First-principles data

orthorhombic ordered W₀.₇₅Mo₀.₂₅O₃ [Pmm2, orthorhombic], +0.8% strain applied along the [010] axis by GGA-PBE => energy relative to the unstrained structure 0.565 meV atom⁻¹, uniaxial stress σ (positive in tension) 1.682 GPa
rhombohedral Zn₂SnSiO₆ [R3, rhombohedral], (112̄0)-plane biaxial strain: +3% by rigid-ion Morse (force field) => energy relative to the unstrained structure 18.30 meV atom⁻¹, mean biaxial stress (tension positive) 8.989 GPa